We ran optB88-vdW//r2SCAN+rVV10 on tetrakis(dimethylamido)hafnium adsorbed on a full inhibitor layer of chlorotrimethylsilane (bound by SiMe3Cl + H* → SiC3H9* + HCl; 2.5 per nm²) on amorphous HfO₂ surface with an OH density of 6.7 nm⁻² (1.19 nm² cell) (remark: not checked against measurements; one patch of a glass that a learned potential made) and found that its energy change on adsorption of the intact molecule (negative if bound) is -1.19 eV. We ran ωB97M-V//r2SCAN+rVV10 on PH3 adsorbed on SiOCH, modeled as methylated amorphous SiO₂ with 2.8 Si-CH₃ and 1.4 OH per nm² (1.45 nm² cell) (remark: not checked against measurements; one patch of a glass that a learned potential made; the slab may have a lower form) and found that its energy change on adsorption of the intact molecule (negative if bound) is -0.41 eV. We ran optB88-vdW//r2SCAN+rVV10 on MoCl5 adsorbed on a full inhibitor layer of iodoethane (bound by EtI + H* → C2H5* + HI; 4.5 per nm²), less one molecule per cell, on amorphous Al₂O₃ surface with an OH density of 7.2 nm⁻² (1.11 nm² cell) (remark: not checked against measurements; a better pose may have been missed; one patch of a glass that a learned potential made; the slab has a lower form) and found that its energy change on adsorption of the intact molecule (negative if bound) is -0.87 eV. We ran optB88-vdW//r2SCAN+rVV10 on triethylaluminium adsorbed on a full inhibitor layer of (dimethylamino)trimethylsilane (bound by SiMe3(NMe2) → SiC5H14N* + ½ H2; 2.0 per nm²) on bare W(110) (1.48 nm² cell) (remark: not checked against measurements) and found that its energy change on adsorption of the intact molecule (negative if bound) is -0.76 eV. We ran HSE06-D3(BJ)//r2SCAN+rVV10 on HfI4 adsorbed on β-Si₃N₄(0001) with 6.0 OH/nm² and 6.0 NH/nm² (1.50 nm² cell) (remark: not checked against measurements; includes a surface proton's move; the slab has a lower form) and found that its energy change on adsorption of the intact molecule (negative if bound) is -2.00 eV. We ran r2SCAN+rVV10 on tricarbonyl(trimethylenemethane)ruthenium adsorbed on a full inhibitor layer of aniline (bound by aniline + OH* → C6H6N* + H2O; 2.7 per nm²) on amorphous TiO₂ surface with an OH density of 4.1 nm⁻² (1.46 nm² cell) (remark: not checked against measurements; one patch of a glass that a learned potential made) and found that its energy change on adsorption of the intact molecule (negative if bound) is -0.92 eV. We ran optB88-vdW//r2SCAN+rVV10 on (cyclopentadienyl)tris(dimethylamido)hafnium adsorbed on a full inhibitor layer of thiophene (bound by thiophene → C4H4S*; 2.5 per nm²) on bare Ru(0001) (1.57 nm² cell) (remark: not checked against measurements) and found that its energy change on adsorption of the intact molecule (negative if bound) is -1.11 eV. We ran rev-vdW-DF2//r2SCAN+rVV10 on acetone adsorbed on bare Mo(110) surface (1.12 nm² cell) (remark: this method missed its lab check on desorption; the adsorbed molecule has a nearly broken bond) and found that its energy change on adsorption of the intact molecule (negative if bound) is -1.91 eV. We ran r2SCAN+rVV10 on HfCl4 adsorbed on a full inhibitor layer of ethanethiol (bound by EtSH → C2H5S* + ½ H2; 6.1 per nm²) on bare Cu(111) surface (1.48 nm² cell) (remark: not checked against measurements) and found that its energy change on adsorption of the intact molecule (negative if bound) is -0.32 eV. When tricarbonyl(trimethylenemethane)ruthenium adsorbed on a full inhibitor layer of methanethiol (bound by MeSH → CH3S* + ½ H2; 6.2 per nm²), less one molecule per cell, on clean TiN(100) (1.78 nm² cell) is calculated with rev-vdW-DF2//r2SCAN+rVV10 (remark: not checked against measurements), the energy change on adsorption of the intact molecule (negative if bound) is -0.16 eV.